Crystal, Space group, System, Functional, Remark, Result
elementary step Zn(C2H5)(dmap)* → Zn(C2H5)* + dmap* over the Ni(111) slab, -, dmap: 1-dimethylamino-2-propoxide, r2SCAN+rVV10//rev-vdW-DF2, the same calculation in rev-vdW-DF2 missed its lab check, activation barrier from the adsorbed reactant 0.29 eV; energy of the transition state relative to the gas-phase reactant -2.54 eV
beta-Ga2O3, C2/m, "Ce on Ga's site, octahedral Ga site, charge +1, no free-carrier scattering, 1e20 defects/cm³, averaged over directions", HSE06 (partly with r2SCAN force constants) + T-matrix and Boltzmann transport, the same calculation in r2SCAN missed its lab check on dopants that give free carriers; the defect's scattering is probably a little low, lattice thermal conductivity at 300 K (with only the defect's force-constant change) 12.8 W/(m K)